Calculated properties

W4Ni (I4/m), on the lattice of Fe4Ni by GGA-PBEsol (remark: doubtful: the average over energy may be far from the value at the Fermi level itself, and can even change the other way) → DOS within ~0.2 eV of EF 0.748 states/eV per atom
Pb₂FeMn (P4/mmm) by WC → DOS within ~0.2 eV of EF 0.961 states/eV per atom, ⟨vF⟩ 3.302 10⁵ m/s, near-EF spin polarization -56.89 %, highest spin magnetic moment among all atomic sites 3.455 μ_B
Au₅Fe (C2/m) by PET-OMat-S (machine-learned potential) → volume 17.2 Å³/atom
Ag3Cd (Pm-3m), on the lattice of Ag3In by r²SCAN → Voigt-Reuss-Hill Poisson ratio ν_VRH 0.364, longitudinal sound velocity vl (polycrystalline) 3.464 km/s, transverse sound velocity vt of the polycrystalline aggregate 1.602 km/s, θD from elastic constants 203.5 K